Calculated properties

reaction Pt(acac)2(g) + 6 N2H4(g) → Pt(s) + 6 HCN(g) + 4 CO(g) + 7 H2(g) + 6 NH3(g), acac: acetylacetonate | CCSD(T) with measured sublimation enthalpies | reaction enthalpy at 298 K: 0.76 eV